Calculated properties

formula	symmetry	method	remark	E_f [eV per atom]
Mg3PCl3	Pm	PBEsol+D3(BJ)	doubtful: it includes the strain energy of another functional's geometry	-1.34
Cd4Se3Te	No. 166	PET-MAD-S 1.6 (machine-learned potential)	-	-0.59
Sr2Ga2Al	Immm	DFT (PBEsol)	-	-0.35
TaYN2O	No. 46	r2SCAN meta-GGA	-	-2.18
KC	No. 71	r2SCAN meta-GGA	-	0.08
Al8PdTi2	No. 123	HSE06 hybrid DFT	doubtful: it includes the strain energy of another functional's geometry	-0.47
AuRaOF	No. 129	DFT (PBEsol)	-	-1.75
GaB5P6	No. 157	DFT (PBEsol)	-	-0.33
PdRuZrSi2	No. 119	r²SCAN-L	-	-0.69
PdCs2F3Cl	No. 38	HSE06 hybrid DFT	-	-2.13
In2AuSrGe	No. 107	r²SCAN+SOC	-	-0.57
Ga4BSb5	No. 160	DFT (PBEsol)	-	0.08
Zn4Hg4Se7S	No. 1	MACE-MPA-0 (machine-learned potential)	-	-0.46
AlNi6Hf	No. 123	DFT-LDA	-	-0.54
Sr2CrNbO6	C2/m	DFT (PBEsol)	not the ground state	-2.83
GaIn2Ru6Hf3	No. 71	r2SCAN meta-GGA	-	-0.53